Simulation summary

## FeGaAl intermetallic [Pmmm]
DFT-r2SCAN results
maximum local magnetic moment: 1.92 μB
magnetization: 0.00 T
magnitude of the spin polarisation P at the Fermi energy: 0.00 %
E(lowest non-FM order) − E(FM): -83 meV per magnetic atom

## Ni6Ge2B [P-62m]
the RPA on formation and cohesion (on r2SCAN's orbitals) results
RPA cohesive energy: 4.59 eV/atom
E_f (RPA): -0.27 eV/atom